Ag2CdSnTe2SSe (P1, No. 1) by DFT-HSE06 => density 5.628 g/cm3, mean distance to the closest neighbouring atom 2.584 Å, lattice parameter a 6.152 Å, cell length b 6.165 Å, c 7.620 Å, average distance from S to its 4 nearest neighbors 2.537 Å
Nb5V (C2/m, No. 12) by PET-MAD-S 1.6 (machine-learned potential) => bulk elastic modulus 122 GPa
Cu4Zn2Ge2SeS3Te4 (Cm) by DFT-r2SCAN => cell volume per atom 23.1 Å3/atom
W3SnS7Se (P3m1, No. 156), V_W^0 (site 2 of 3), 36-atom simulation cell, with respect to the elemental phases by DFT-HSE06 (remark: doubtful: it includes the strain energy of another functional's geometry) => ΔE_f 5.76 eV
La4RuAu (C2/c, No. 15) by DFT-HSE06 (remark: doubtful: it includes the strain energy of another functional's geometry) => formation enthalpy -0.46 eV per atom
Mn2Ga2Sn (P-3m1, No. 164) by DFT-r2SCAN => net spin moment 1.22 μB/atom
Ti5C4O (Immm, No. 71), (001)-oriented surface, 15.2 Å thick layer by DFT-HSE06 (remark: doubtful: it includes the strain energy of another functional's geometry) => surface energy per unit area 3.66 J m-2
Hf2TiCrN4 (I-4m2, No. 119), (100)-oriented surface, 8.8 Å thick layer by DFT-r2SCAN => DOS near E_F (about ±0.2 eV) 0.245 states/eV per atom, spin polarization around the Fermi energy 2.15 %, maximum local spin moment 3.115 Bohr magnetons